Simulation summary

HISS run on PtSrBa (space group I4mm), on the lattice of BaSrCu (remark: doubtful) finished: ⟨v_F⟩ = 3.300 10⁵ m/s
GGA-PBEsol run on MoPt (space group P21/m) (remark: doubtful) finished: ⟨v_F⟩ = 4.108 10⁵ m/s